{"compound": "Ni3VTe2S2", "space_group": "Cmm2", "method": "r²SCAN", "average Bader volume of Ni [Å3]": 14.1, "average Bader volume of V [Å3]": 10.0, "average Bader volume of Te [Å3]": 31.7, "average Bader volume of S [Å3]": 23.4}